Computed values

Crystal & Space group & Case & Method & Remark & Result \\
\hline
monoclinic ZrO2 & P21/c & Cl-on-O substitution paired with an Y-on-Zr substitution, charge +1, spin 1/2, on the O site with 3 Zr at a mean 2.09 Å, about C1 symmetry, nucleus: Y with 6 O at 2.17 to 2.36 Å and 1 Cl at 2.74 Å, part of the defect, 3.76 Å from the atom with the most spin & HSE06 & this charge is never the stable one & Voronoi spin population of the atom -0.001 electrons; d-orbital spin population in the atom's PAW sphere -0.001 electrons \\
4H-SiC & - & Mg-on-Si substitution paired with the C self-interstitial, 4H polytype, charge +1, spin 1/2, on the quasi-cubic site of Si, about Cs symmetry, nucleus: Si with 4 C at 1.88 to 1.91 Å, 2.39 Å from the atom with the most spin & r²SCAN on HSE06 geometries & - & Voronoi spin population of the atom 0.038 electrons \\
c-Si & - & Au at a substitutional site paired with interstitial Cr, charge -1, spin 2, about Cs symmetry, nucleus: Si with 4 Si at 2.32 to 2.44 Å and 1 Cr at 2.49 Å, 2.49 Å from the atom with the most spin, mean of 2 alike & DD-PBE0 on HSE06 geometries & sensitive to the k-mesh & Voronoi spin population of the atom 0.113 electrons \\
ordered Hf0.5Zr0.5O2 & Pc & Sr-on-Hf substitution paired with a Ta-on-Hf substitution, polar orthorhombic phase, Hf and Zr in alternate (001) planes, charge 0, spin 1/2, about C1 symmetry, nucleus: Hf with 7 O at 2.03 to 2.26 Å, 2.08 Å from the atom with the most spin & DD-PBE0 on HSE06 geometries & this charge is never the stable one & Voronoi spin population of the atom -0.013 electrons \\